DFT results

MoSeTe (space group #186)
functional: rVV10
electron effective mass m*: 0.58 m0

Mg₃CaF₈ (space group #221)
functional: GGA-PBE
volume per atom: 11 Å^3/atom

Al2AsP (space group P-4m2), Se substituting for P, 1 in 8
functional: PBE+D3(BJ)
remark: doubtful: it includes the strain energy of another functional's geometry
energy of substitution: 0.6 eV

ordered Ta₀.₅Nb₀.₅N (space group #156), Mo(Ta) (site 3 of 3), 16.7% Mo
functional: GGA-PBEsol
electronic DOS in a window of about ±0.4 eV centered on the Fermi energy: 0.247 states/eV per atom

AlSe (space group C2/m), sheet, 1 layer
functional: r2SCAN+D4
ionization potential: 5.3 eV

Na4SSe (space group P4/mmm), (101) surface, 15.3 Å film
functional: AM05
CBM depth below vacuum: 1.3 eV

InGaAl2N4 (space group Cm), neutral Ga vacancy (site 1 of 2), 32-atom cell
functional: GGA-PBE
mean radial shift ⟨Δr⟩ of the defect's first neighbours (negative if inward): 0.263 Å
largest displacement of a host atom: 0.327 Å

TlCsClI (space group #99)
functional: HSE06@PBE
computed lowest direct band-gap energy E_dir: 3.063 eV

(001) tetragonal barium tungstate surface, 12.9 Å film
functional: GGA-PBE
ionization potential: 6.9 eV

(112̄0) WC-type niobium nitride surface, 7.3 Å film
functional: GGA-PBEsol
E_surf: 3.2 J/m2

Fe₂MoTi (space group #123)
functional: EAM (force field)
bulk modulus B: 166 GPa

YThP4 (space group Pmn21)
functional: GGA-PBEsol
density: 6.257 g/cm3
⟨dNN⟩: 2.689 Å
cell parameter a: 3.708 Å
unit-cell parameter b: 6.723 Å
c: 9.471 Å
mean bond length at the Th site for 9-fold coordination: 2.940 Å

Pb2CGe (space group R3m), (11-20) surface, 6.2 Å film
functional: GGA-PBE
electronic DOS in a window of about ±0.2 eV centered on the Fermi energy: 0.365 states/eV per atom

(101̄0) NbMnC₂ surface (space group #194), 7.3 Å film
functional: GGA-PBEsol
remark: doubtful
electronic DOS in a window of about ±0.2 eV centered on the Fermi energy: 0.588 states/eV per atom

HgSnSe₂ (space group #8), freestanding sheet, 3 layers
functional: PBE+D3(BJ)
⟨dNN⟩: 2.648 Å
z_max − z_min of the atomic positions: 12.56 Å
mean interlayer spacing ⟨d⟩: 4.611 Å

Zn₅SSe₂Te₂ (space group #160)
functional: Stillinger-Weber (force field)
remark: without LO-TO splitting
ω_max(Γ): 417 1/cm